r2SCAN+rVV10 gives a C atom (bonded to 2 H, C and Al, and to Ga of the surface) of intact adsorbed AlEt3 on bare GaN(10-10) (coverage 1.01 per nm²) (remark: at best metastable, as a reacted form is lower) a bond length d(C-H) of 1.10 angstrom, a bonded C–C distance of 1.54 angstrom, a bond length d(C-Al) of 2.23 angstrom, an adsorbate–substrate bond distance d(C–Ga) of 2.18 angstrom and a perpendicular height above the outermost heavy atom of the adsorbate-free substrate of 2.1 angstrom.

r2SCAN+rVV10 predicts that the band of the O-H stretch of OH bonded to Ga (one mode per cell) at the reacting site after the step O-H* + O-AlCl2* → (O)2AlCl* + HCl (earlier: AlCl3 monomer binds at O-H and loses Cl as HCl) on OH-terminated amorphous InGaZnO₄ (6.9 OH nm⁻²) (cell area 1.2 nm²) (remark: such values missed their lab check in r2SCAN+rVV10; one small patch, and a learned potential made the glass; other bonds also changed, which the equation doesn't show; the product may have lower forms) has a ν̃_harm of 3824 1/cm, an anharmonic frequency (Morse estimate) of 3638 1/cm and an ω_harm (D in place of H) of 2784 1/cm.

ωB97M-V/SMD//B3LYP-D4 gives H₃PO₄-mediated Si–O bond scission in the SiO₂ model cluster Si(OH)₂F-OSiH₃ in water (with 1 more explicit water and 1 M etchant, adduct-forming associative path) (remark: this method missed its lab check) an electronic energy of the reactant complex relative to the isolated reactants of -51.1 kJ mol⁻¹, an electronic energy ΔE of the first TS (formation of the silicon-oxygen bond) with the isolated reactants as zero of -40.1 kJ mol⁻¹, a ΔEel (separated reactants → INT1 adduct) of -45.1 kJ mol⁻¹, an electronic energy of the hydrogen-transfer transition state (TS2) referenced to the infinitely separated reactants of -8.4 kJ mol⁻¹, an electronic energy of the adduct intermediate IM2 with respect to the separated reactants of -18.2 kJ mol⁻¹ and a ΔEel of the Si–O bond-breaking transition state TS3 vs. separated reactants of -15.9 kJ mol⁻¹.

r2SCAN on r2SCAN+rVV10 geometries gives a C atom (in C2H5Zn; bonded to 2 H, C and Zn) of reacted ZnEt2 (split into C2H5Zn (on Cu and O) and C2H5O (with O from the slab, with no bond to the surface)) on bare Cu2O(111) (coverage 0.81 per nm²) (remark: another termination may be more stable; the surface is metastable, as it has a lower form; includes a rearrangement of the slab; other products may be lower) a net Bader charge of the carbon atom in the ground state of -0.22 e, an atoms-in-molecules (AIM) charge on C with the core vacancy present and its charge counted of -1.10 e and an increase in the adsorbate's Bader electron population with the core hole (an overestimate of the charge transfer) of 0.26.

r2SCAN on r2SCAN+rVV10 geometries gives reacted NF3 (split into FN (on Ge and Si), F (on Si) and F (on Ge)) on Si0.5Ge0.5(100)-(2×1), with one Cl on each dimer atom (coverage 0.82 per nm²) (remark: one random arrangement of the alloy; other products may be lower) an adsorption-induced vacuum level shift ΔE_vac (relative to the surface without adsorbate) of 0.12 eV.

detailed balance with unit sticking on optB88-vdW//rev-vdW-DF2 predicts that chd adsorbed on Si/Ti-terminated Ti5Si3(0001) (chd: 1,3-cyclohexadiene) (remark: the same calculation in rev-vdW-DF2 missed its lab check on binding energies; the program warned about an electronic state) has a log10 of the rate constant for desorption in s⁻¹ at 200 °C of -6.8, a log10 of the rate constant for desorption in s⁻¹ at 300 °C of -2.4 and a log10 of the rate constant for desorption in s⁻¹ at 400 °C of 0.7.

r2SCAN+rVV10 predicts that a single Ta adatom at a type-A step edge (square microfacet) of Cu(111) (remark: this method missed its lab check on metal adatoms; functionals disagree on its spin; one such structure, met by chance) has an E_ads relative to the isolated atom, incorporated or surface-restructured configuration of -6.241 eV.

HISS gives an O vacancy with added 2 H near the interface of La-doped HfO2/SiO2 on Si(001) (0.2 Å into a-HfO₂ from interface 2 (first SiO₂-HfO₂ interface)) (remark: one site in one model; one charge is only metastable; the same calculation in HSE06 missed its lab check) a Fermi energy relative to the Si VBM at which charge states +2 and +1 are equally stable of 2.40 eV.

rev-vdW-DF2 predicts that the band of the N-H stretch of weakly hydrogen-bonded NH bonded to three Ti (4 modes per cell) at the reacting site after the step N-H* + MoO2Cl2 → N-MoO2Cl* + HCl on NH-terminated TiN(111), with NH occupying all the next-layer N sites (cell area 0.9 nm²) (remark: an idealized termination; the product may have lower forms) has a mean length of the bonds involved in the stretch of 1.027 angstrom.

DD-PBE0 on HSE06 geometries predicts that a sulfur–gallium defect pair (S_O–Ga_Si) in α-quartz SiO₂ (charge 0, spin 1/2, about C1 symmetry, nucleus: Ga with 3 O at 1.76 to 1.79 Å and 1 S at 2.34 Å, part of the defect, 2.34 Å from the atom with the most spin) has a ⁶⁹Ga nuclear quadrupole coupling eQV_zz/h of 57.5 MHz and an integrated spin magnetization in the atom's Voronoi volume of -0.005 electrons.

PBE0-D3(BJ)//ωB97X-D3(BJ) gives the gas-phase reaction W(NH₂)₂Cl₄ + NH₃ → W(NH₂)₃Cl₃ + HCl (remark: the same calculation in ωB97M-V missed its lab check on activation energies) a TS enthalpy at 298 K relative to separated reactants (singlet pathway, step 2 of 2) of -3.8 kJ mol⁻¹.

RPBE gives a single Sb adatom at a type-A step edge (square microfacet) of Re(0001) (remark: the same calculation in r2SCAN+rVV10 missed its lab check on barriers) a terrace hopping barrier, upper terrace of 0.070 eV, an activation energy for adatom hopping along the foot of the step of 0.822 eV, a step-descent barrier by hopping, from the upper step edge of 0.286 eV, a saddle-point energy for hopping down the step relative to the terrace-diffusion saddle point of 0.220 eV, a descent saddle-point energy for the exchange mechanism, relative to the upper-edge adsorption site of 0.717 eV and an additional step-edge barrier for exchange descent, taken as descent saddle energy minus terrace saddle energy of 0.651 eV.